Computed values

rev-vdW-DF2 run on atomic H adsorbed on Si-terminated MnP-type RhSi(011) (axes b < a < c) precovered with 12.6 H per nm², in-plane cell area 1.58 nm² finished: shortest bond from adsorbate H to surface Rh = 1.59 Å